Computed values

binary-encounter-Bethe (BEB) theory on Hartree-Fock orbitals with an ωB97M-V threshold run on gaseous NiOCl, name: chlorooxonickel (remark: not checked against measurements; its ionization threshold is unsure; Hartree-Fock's electronic state may differ from DFT's) finished: total EI cross section (12 eV) = 0.118 Å², total EI cross section (15 eV) = 0.867 Å², total EI cross section (20 eV) = 2.39 Å², total EI cross section (30 eV) = 4.53 Å², total EI cross section (50 eV) = 6.48 Å², total EI cross section (70 eV) = 7.04 Å²
binary-encounter-Bethe (BEB) theory on Hartree-Fock orbitals with an ωB97M-V threshold run on gaseous HfCl3(OMe), name: trichloro(methoxo)hafnium (remark: not checked against measurements; Hartree-Fock's electronic state may differ from DFT's) finished: total EI cross section (12 eV) = 0.0764 Å², total EI cross section (15 eV) = 1.47 Å², total EI cross section (20 eV) = 5.34 Å², total EI cross section (30 eV) = 10.7 Å², total EI cross section (50 eV) = 15.2 Å², total EI cross section (70 eV) = 16.3 Å²